Computed values

With DD-PBE0 on HSE06 geometries, we obtain for In on Sn's site next to In on Sn's site in rutile SnO2 (P42/mnm) (charge -1, spin 1/2, about Cs symmetry, nucleus: In with 6 O at 2.09 to 2.25 Å, part of the defect, 2.25 Å from the atom with the most spin) (remark: the isotropic part lacks core polarization) an isotropic ¹¹⁵In hyperfine coupling a of -54.6 MHz and an axial ¹¹⁵In hyperfine coupling b (A∥ = a + 2b) of -1.85 MHz.

Calculations on C on O's site next to Ga on In's site in bixbyite In2O3 (Ia-3) (charge +3, spin 1/2, on the In site with 6 O at a mean 2.19 Å, about C1 symmetry, nucleus: In with 5 O at 2.09 to 2.31 Å, 3.4 Å from the atom with the most spin) with r²SCAN on HSE06 geometries (remark: probably depends on the cell's size; the isotropic part lacks core polarization) yield an isotropic ¹¹⁵In hyperfine coupling a of 251 MHz and an axial ¹¹⁵In hyperfine coupling b (A∥ = a + 2b) of 0.90 MHz.

With PBEsol on HSE06 geometries, we obtain for In on Hf's site next to Ta on Hf's site in monoclinic HfO2 (P21/c) (charge -1, spin 1/2, about C1 symmetry, nucleus: In with 7 O at 2.11 to 2.41 Å, part of the defect, 3.27 Å from the atom with the most spin) (remark: the isotropic part lacks core polarization) an isotropic ¹¹⁵In hyperfine coupling a of 394 MHz and an axial ¹¹⁵In hyperfine coupling b (A∥ = a + 2b) of 0.81 MHz.